trigonal GaBP2 in P3m1, trigonal by DFT-HSE06 -> calculated smallest direct gap 1.305 eV
antifluorite Li2Te by GW (G₀W₀@PBE) -> calculated smallest direct gap 4.646 eV
monoclinic C14H12F4At2N2 in P2_1/c, monoclinic by HSE06+D3 -> calculated smallest direct gap 4.154 eV
HgAlInS2Te2 in C2 by GW (G₀W₀@PBE) -> calculated smallest direct gap 1.542 eV
orthorhombic Li2O in Pnma, orthorhombic, -1.5% biaxial strain in the (100) plane by MN15 -> calculated smallest direct gap 9.686 eV
orthorhombic SrSc2S3O in Cmc2_1, orthorhombic, +1.5% biaxial strain in the (001) plane by DFT-HSE06 -> calculated smallest direct gap 2.383 eV, energy relative to the unstrained cell 3.460 meV/atom, mean in-plane stress, positive in tension 1.565 GPa
tetragonal KGaSiS4 in I-4, tetragonal by DFT-r2SCAN -> calculated smallest direct gap 3.703 eV
orthorhombic Cs4Ag2AsBi in Amm2, orthorhombic by CAM-B3LYP -> calculated smallest direct gap 3.743 eV